Computed values

formula	space group	case	functional	remark	result
Hf4N	Pm-3m	(100) surface	RPBE	-	E_ads(H) from RPBE -0.733 eV
Ti3AsN	Cmcm	(010)-oriented surface, slab: large	RPBE	-	E_ads(H) from RPBE -0.848 eV
Mn2Fe3Ga3	Pmmm	(112) surface, slab: large	RPBE	-	E_ads(H) from RPBE -0.75 eV; ΔE_ads(CH3) at the RPBE level 0.49 eV; RPBE-calculated ΔE_ads(H) − ΔE_ads(CH3) -1.24 eV
zirconium gallium nitride (Zr4GaN2)	Cmcm	(130)-oriented surface	RPBE	-	E_ads(H) from RPBE -1.223 eV
WRu7 intermetallic	Fm-3m	(111)-oriented surface	RPBE	-	E_ads(H) from RPBE -0.52 eV; ΔE_ads(CO) at the RPBE level -1.70 eV; RPBE-calculated ΔE_ads(H) − ΔE_ads(CO) 1.18 eV
Nb3Bi intermetallic	Pm-3n	-	RPBE	-	E_ads(H) from RPBE -0.77 eV
Au3InBi2 intermetallic	Cmcm	(100)-oriented surface	RPBE	relaxed again to a volume 8% larger than its try's	E_ads(H) from RPBE 0.43 eV; E_ads(S) from RPBE 0.13 eV; RPBE adsorption energy of H relative to that of S 0.30 eV
stannite-type Cu2FeGeSe4	-	(001)-oriented surface	RPBE	-	E_ads(H) from RPBE 0.542 eV; ΔE_ads(CO) at the RPBE level -0.50 eV; RPBE-calculated ΔE_ads(H) − ΔE_ads(CO) 1.04 eV
Zr5Sb3As	P63/mcm	(11-22)-oriented surface	RPBE	-	E_ads(H) from RPBE -0.86 eV
terbium tin germanide (TbSnGe)	Cmcm	(010)-oriented surface	RPBE	-	E_ads(H) from RPBE -0.09 eV; ΔE_ads(NH2) at the RPBE level -0.86 eV; RPBE-calculated ΔE_ads(H) − ΔE_ads(NH2) 0.76 eV
CePdBi	F-43m	(100) surface	RPBE	-	E_ads(H) from RPBE 0.10 eV
K2(N3)Br	R-3m	(10-14) surface	RPBE	relaxed again to a volume 11% larger than its try's	E_ads(H) from RPBE 1.08 eV
Dy4AsTe3	Cmmm	(201)-oriented surface	RPBE	-	E_ads(H) from RPBE 0.00 eV
Pu2Ni2Sn intermetallic	P4/mbm	(201)-oriented surface	RPBE	-	E_ads(H) from RPBE -0.40 eV
YAgBi2 intermetallic	P4/nmm	(001)-oriented surface	RPBE	-	E_ads(H) from RPBE 0.229 eV; ΔE_ads(CO) at the RPBE level -0.70 eV; RPBE-calculated ΔE_ads(H) − ΔE_ads(CO) 0.92 eV
Hf2ReCu intermetallic	Fm-3m	(110)-oriented surface	RPBE	-	E_ads(H) from RPBE -0.844 eV
ordered MgSe0.75S0.25	R3m	(11-20)-oriented surface	RPBE	-	E_ads(H) from RPBE 1.91 eV
samarium nickel antimonide (Sm3Ni3Sb4)	I-43d	-	RPBE	-	E_ads(H) from RPBE -0.491 eV
VWSe2S2	P-6m2	(11-28)-oriented surface	RPBE	-	E_ads(H) from RPBE -0.65 eV
palladium selenide (Pd3Se8)	R-3	(10-11)-oriented surface	RPBE	relaxed again to a volume 8% larger than its try's	E_ads(H) from RPBE 0.054 eV; ΔE_ads(CO) at the RPBE level -0.03 eV; RPBE-calculated ΔE_ads(H) − ΔE_ads(CO) 0.09 eV
hafnium nickel silicide (HfNi3Si2)	C2/m	(11-3)-oriented surface	RPBE	-	E_ads(H) from RPBE -0.58 eV
hafnium tantalum nitride (Hf4TaN4)	I4/m	(120)-oriented surface, slab: large	RPBE	-	E_ads(H) from RPBE -1.45 eV
CrB-type TaB	-	-	RPBE	−0.89 eV on another face	E_ads(H) from RPBE -0.43 eV
Y2ZrCo2 intermetallic	Immm	(114)-oriented surface, slab: large	RPBE	-	E_ads(H) from RPBE -0.76 eV